Q: What does r²SCAN on r²SCAN+rVV10 geometries give for reacted O2 (split into O (on Si) and O (on Ge and Si)) on pristine Si0.5Ge0.5(100) with buckled dimers in a p(2×2) arrangement (coverage 0.82 per nm²) (remark: one random arrangement of the alloy; other products may be lower)?
A: The adsorbate-induced VL shift vs. the surface before adsorption is 0.20 eV.

Q: What does r²SCAN on r²SCAN+rVV10 geometries give for reacted H2Se (split into HSe (on Zr) and H (on O)) on ZrO2(-111) (monoclinic, hydroxylated, bridging OH at 4.5 nm⁻²) (coverage 0.75 per nm²) (remark: other products may be lower)?
A: The adsorbate-induced VL shift vs. the surface before adsorption is 0.29 eV.

Q: What does r²SCAN on r²SCAN+rVV10 geometries give for intact adsorbed Mg(EtCp)2 on hydroxylated α-Al2O3(0001), with 15.3 bridging OH per nm² (coverage 0.73 per nm²) (remark: partly dissociated, with a bond stretched by over 18%)?
A: The adsorbate-induced VL shift vs. the surface before adsorption is 1.82 eV.

Task: estimate the r²SCAN on r²SCAN+rVV10 geometries result for intact adsorbed Ga(NMe2)3 on a-InGaZnO4 (6.9 OH/nm²) (coverage 0.86 per nm²) (remark: one small patch, and a learned potential made the glass; the surface is metastable, as it has a lower form; a bond of the surface opens).
Answer: adsorbate-induced VL shift vs. the surface before adsorption -0.49 eV

Q: What does r²SCAN on r²SCAN+rVV10 geometries give for adsorbed atomic O on bare 4H-SiC(11-20) (coverage 0.93 per nm²) (remark: a bond of the surface opens)?
A: The adsorbate-induced VL shift vs. the surface before adsorption is 0.01 eV.

Q: What does r²SCAN on r²SCAN+rVV10 geometries give for intact adsorbed NbCl5 on Si(100)-(2×1), with one OH and one H on each dimer, and every OH on the same side of the row (coverage 0.85 per nm²) (remark: the surface is metastable, as it has a lower form)?
A: The adsorbate-induced VL shift vs. the surface before adsorption is 0.67 eV.

Q: What does r²SCAN on r²SCAN+rVV10 geometries give for the adsorbed product of the step O-H* + O-Ti(C5H5)(NMe2)2* → (O)2Ti(C5H5)(NMe2)* + HNMe2 (earlier: TiCp(NMe2)3 binds at O-H and loses NMe2 as HNMe2) on hydroxylated anatase TiO2(001), with 4.7 terminal OH per nm² (coverage 0.78 per nm²) (remark: the real surface's full reconstruction is left out; the product may have lower forms)?
A: The adsorbate-induced VL shift vs. the surface before adsorption is -0.63 eV.

Task: estimate the r²SCAN on r²SCAN+rVV10 geometries result for the adsorbed product of the step O-H* + AlMe2(OiPr) → O-AlMe(OiPr)* + CH4 on (0001)-oriented hexagonal La2O3 with a hydroxylated surface carrying 10.0 OH sites per nm² (coverage 0.83 per nm²) (remark: one of several forms of this termination; the surface is metastable, as it has a lower form; the product may have lower forms).
Answer: adsorbate-induced VL shift vs. the surface before adsorption 0.39 eV